Relaxed structures from a DFT study of Mn on Si's site in SiC (F-43m); 3C polytype

They can include metastable forms, forms that only their symmetry keeps from distorting, and reference structures, such as a clean host or a free molecule. Many lattices were held, and may come from another functional. Learned potentials proposed many of the starting structures, and made any amorphous part.

A supercell with the defect (108 C, 1 Mn and 107 Si atoms, charge +1, net moment 2 μB), relaxed in HSE06:
216
Lattice="0 13.0701 0 -13.0701 0 0 0 0 13.0701" pbc="T T T"
Si -4.36 0.003 0.003
Si 0 0.006 0
Si -10.89 2.179 0
Si -6.535 2.178 0
Si -2.18 2.178 0
Si -8.711 4.354 0.003
Si 0 4.351 0
Si -10.879 6.521 0.023
Si -6.535 6.534 0
Si -8.708 8.713 0
Si -4.363 8.714 0
Mn 0.001 8.714 -0.001
Si -6.535 10.893 0
Si -2.192 10.905 0.023
C -11.981 1.089 1.089
C -7.625 1.089 1.09
C -3.269 1.091 1.09
C -9.801 3.266 1.09
C -5.445 3.268 1.09
C -1.089 3.268 1.089
C -11.978 5.44 1.092
C -7.623 5.445 1.09
C -3.266 5.447 1.09
C -9.797 7.621 1.092
C -5.446 7.625 1.089
C -1.105 7.608 1.105
C -11.963 9.82 1.107
C -7.624 9.802 1.089
C -3.274 9.805 1.092
C -9.803 11.98 1.09
C -5.447 11.982 1.09
C -1.092 11.987 1.092
Si -10.892 0.002 2.178
Si -6.536 0.001 2.179
Si -2.184 0.008 2.184
Si -8.712 2.177 2.18
Si -4.358 2.18 2.18
Si 0 2.178 2.18
Si -10.886 4.348 2.184
Si -6.534 4.355 2.18
Si -2.178 4.354 2.178
Si -13.047 6.522 2.191
Si -8.706 6.53 2.184
Si -4.358 6.535 2.178
Si -10.878 8.69 2.193
Si -6.535 8.713 2.18
Si -2.191 8.737 2.191
Si -8.711 10.892 2.178
Si -4.365 10.897 2.184
Si -0.023 10.905 2.192
C -9.803 1.088 3.267
C -5.446 1.09 3.267
C -1.09 1.091 3.269
C -11.981 3.266 3.269
C -7.624 3.267 3.268
C -3.267 3.269 3.267
C -9.802 5.445 3.269
C -5.444 5.446 3.267
C -1.09 5.447 3.266
C -11.978 7.621 3.274
C -7.623 7.624 3.269
C -3.266 7.624 3.266
C -9.803 9.803 3.267
C -5.447 9.803 3.269
C -1.092 9.805 3.274
C -11.981 11.98 3.267
C -7.626 11.98 3.267
C -3.269 11.982 3.269
Si -8.713 0 4.357
Si -4.359 0.002 4.359
Si -0.003 0.003 4.36
Si -10.891 2.177 4.358
Si -6.535 2.179 4.357
Si -2.18 2.18 4.358
Si -13.067 4.354 4.359
Si -8.711 4.355 4.359
Si -4.357 4.356 4.357
Si -10.886 6.53 4.365
Si -6.534 6.534 4.358
Si -2.178 6.535 4.358
Si -8.71 8.71 4.36
Si -4.359 8.717 4.359
Si 0 8.714 4.362
Si -10.892 10.892 4.359
Si -6.536 10.893 4.358
Si -2.184 10.897 4.365
C -11.98 1.089 5.445
C -7.625 1.089 5.445
C -3.267 1.09 5.446
C -9.802 3.267 5.446
C -5.445 3.268 5.445
C -1.09 3.268 5.445
C -11.98 5.444 5.447
C -7.624 5.446 5.446
C -3.267 5.446 5.444
C -9.801 7.624 5.447
C -5.445 7.624 5.445
C -1.089 7.625 5.446
C -11.981 9.803 5.446
C -7.625 9.803 5.445
C -3.269 9.803 5.447
C -9.803 11.98 5.444
C -5.446 11.981 5.446
C -1.09 11.982 5.447
Si -10.891 0.001 6.534
Si -6.535 0.001 6.535
Si -2.179 0.001 6.536
Si -8.713 2.178 6.535
Si -4.357 2.179 6.535
Si 0 2.178 6.535
Si -10.89 4.355 6.536
Si -6.535 4.356 6.535
Si -2.18 4.355 6.534
Si -8.712 6.534 6.536
Si -4.358 6.534 6.534
Si 0 6.534 6.535
Si -10.89 8.713 6.535
Si -6.535 8.713 6.535
Si -2.18 8.714 6.535
Si -8.712 10.893 6.534
Si -4.358 10.893 6.536
Si 0 10.893 6.535
C -9.803 1.089 7.624
C -5.445 1.089 7.625
C -1.09 1.089 7.625
C -11.98 3.268 7.625
C -7.625 3.268 7.625
C -3.268 3.267 7.624
C -9.803 5.446 7.626
C -5.446 5.446 7.624
C -1.09 5.444 7.623
C -11.981 7.625 7.625
C -7.625 7.624 7.625
C -3.269 7.624 7.623
C -9.802 9.803 7.623
C -5.446 9.803 7.625
C -1.089 9.803 7.624
C -11.981 11.982 7.623
C -7.624 11.981 7.624
C -3.267 11.98 7.626
Si -13.067 0.003 8.71
Si -8.712 0.002 8.712
Si -4.357 0 8.713
Si -10.89 2.179 8.712
Si -6.535 2.178 8.713
Si -2.18 2.177 8.712
Si -8.713 4.356 8.713
Si -4.359 4.355 8.711
Si -0.003 4.354 8.711
Si -10.892 6.535 8.711
Si -6.536 6.534 8.712
Si -2.184 6.53 8.706
Si -8.711 8.717 8.711
Si -4.36 8.71 8.71
Si 0 8.713 8.708
Si -10.886 10.897 8.705
Si -6.534 10.893 8.712
Si -2.178 10.892 8.711
C -11.98 1.091 9.801
C -7.624 1.089 9.803
C -3.267 1.088 9.803
C -9.803 3.269 9.803
C -5.446 3.267 9.803
C -1.09 3.266 9.801
C -11.981 5.446 9.803
C -7.626 5.446 9.803
C -3.269 5.445 9.802
C -9.803 7.624 9.803
C -5.447 7.624 9.801
C -1.092 7.621 9.797
C -11.978 9.805 9.797
C -7.623 9.803 9.802
C -3.267 9.803 9.803
C -9.802 11.982 9.802
C -5.444 11.98 9.803
C -1.09 11.98 9.803
Si -10.886 0.008 10.886
Si -6.534 0.001 10.891
Si -2.178 0.002 10.892
Si -8.712 2.179 10.89
Si -4.358 2.177 10.891
Si 0 2.179 10.89
Si -2.184 4.348 10.886
Si -10.892 4.354 10.892
Si -6.536 4.355 10.89
Si -8.712 6.535 10.892
Si -4.365 6.53 10.886
Si -0.023 6.521 10.879
Si -10.878 8.736 10.878
Si -6.535 8.714 10.89
Si -2.193 8.69 10.878
Si -13.048 10.905 10.878
Si -8.705 10.897 10.886
Si -4.359 10.892 10.892
C -9.801 1.091 11.98
C -5.445 1.089 11.98
C -1.089 1.089 11.981
C -11.981 3.268 11.981
C -7.625 3.268 11.98
C -3.269 3.266 11.981
C -9.803 5.446 11.981
C -5.447 5.444 11.98
C -1.092 5.44 11.978
C -11.963 7.606 11.963
C -7.625 7.625 11.981
C -3.274 7.622 11.978
C -9.797 9.805 11.978
C -5.446 9.803 11.981
C -1.107 9.82 11.964
C -11.978 11.986 11.978
C -7.623 11.982 11.98
C -3.267 11.98 11.981
Si -2.191 6.522 13.047
Si -10.878 10.905 13.048
Si -8.71 0.003 13.067
Si -4.359 4.354 13.067
